Simulation summary

[r²SCAN+rVV10] ordered SnS1.5Se0.5 (Pm) (remark: doubtful: it includes the strain energy of another functional's geometry): energy relative to the P-1 order = 2.001 meV/atom